Calculated properties

[DFT-r2SCAN] Dy5S6 [C2/m]: density ρ = 6.72 g/cc, E_hull (compound itself excluded from the hull) = -11 meV atom⁻¹, N(EF) = 0.35 per eV per atom
[DFT-HSE06] SnAlLaSrO6 [R3]: ΔHf = -2.82 eV/atom
[r2SCAN+rVV10, for the best-conducting or the mean polarisation] Re2O3NF2 [Pmmm]: Epl of the lowest plasmon mode (best-conducting or average polarization) = 2.10 eV
[r2SCAN, Reuss's bound at 300 K] Ga2PdDy [Cmcm]: bulk modulus (Reuss bound) at 300 K calculated with r²SCAN = 102.7 GPa
[DFT-r2SCAN] TiGa3ZnN5 [C222_1], temperature: 300: κph ∥ c (300 K, BTE, r2SCAN) = 62.94 W m-1 K-1
[DFT-r2SCAN] VH2 [I4/mmm]: magnetic moment per atom = 0.00 μB/atom
[DFT-HSE06] Ba6P2NCl3 [C2/m]: calculated smallest direct gap = 1.79 eV
[r2SCAN+U+rVV10] Cs2NiVBr6 [Fm-3m]: ΔHf = -1.36 eV/atom
[DFT-PBEsol] PtInAl [R-3m], wavelength: 633, thickness: 10: smallest principal plasma frequency ħω_p = 7.46 eV, middle principal plasma frequency normalised by the highest = 1, R at 633 nm = 83 %, plasmonic figure of merit −ε′/ε″ at 633 nm = 2.67, L* value = 84, color coordinate a* = 9
[PBEsol with the coupling to phonons] LaCaSi4 [P6/mmm]: Sommerfeld constant γ = 11.22 mJ/(mol K²)
[DFT-HSE06] Ga2Se5 [P21]: calculated smallest direct gap = 2.26 eV
[rev-vdW-DF2] WB2Se2S2 [P3m1]: magnetic moment per atom = 0.00 μB/atom